Ca3PdAl3Ge2 (calcium palladium aluminum germanide) (P-62m)
functional: PBEsol
density of states within about 0.4 eV of the Fermi energy: 0.398 states/eV per atom
Hill shear modulus: 49.78 GPa
E_Hill: 121.2 GPa
c11: 121.3 GPa
c12: 35.77 GPa
c13: 50.05 GPa

La4YCu5 (P4/mmm), K substituting for La (14-fold site), 12.5% K
functional: PBEsol
density of states within about 0.4 eV of the Fermi energy: 0.935 states/eV per atom

ordered Hg0.5Zn0.5Se0.25Te0.75 (P3m1)
functional: PBEsol
volume: 29.8 Å^3/atom

MgIrGe (magnesium iridium germanide) (P4/nmm)
functional: PBEsol
density of states within about 0.2 eV of the Fermi energy: 0.406 states/eV per atom
Hill shear modulus: 47.96 GPa
E_Hill: 126.6 GPa
c11: 206.2 GPa
c12: 88.01 GPa
c13: 68.18 GPa

Pb2Ti4O9F2 (C2/m)
functional: SevenNet-0 (machine-learned potential)
volume: 12.9 Å^3/atom

MgRh2Pt intermetallic (P4/mmm), Cd replacing Mg, substituted fraction x = 1/8
functional: PBEsol
substitution energy: 1.26 eV

(11-20)-oriented BaCdOS surface (P63mc), 10.4 Å slab
functional: r2SCAN
computed minimum direct band gap: 2.480 eV

(11-20)-oriented SrCaNCl surface (R3m), 3.7 Å slab
functional: HISS
remark: doubtful: it includes the strain energy of another functional's geometry
specific surface energy: 0.64 J/m^2

GeSi2N4 (P21/m), Ga replacing Si (site 2 of 2), x_Ga = 12.5%
functional: r2SCAN
net spin magnetic moment per cell: 0.976 μ_B
largest local magnetic moment (spin contribution): 0.327 μ_B

NdTiGe (neodymium titanium germanide) (P4/nmm)
functional: PBEsol+SOC
net magnetic moment μ: 1.29 μB/atom

Sc6IrAs2 (scandium iridium arsenide) (P-62m), (10-10) surface plane, 6.3 Å slab
functional: r2SCAN
mean nearest-neighbor separation: 2.674 Å
film thickness t from the outermost nuclear positions: 4.752 Å
shortest interatomic distance d_min: 2.658 Å

Fr2Zn2Te3 (francium zinc telluride) (C2/m)
functional: PBEsol
volume: 37.4 Å^3/atom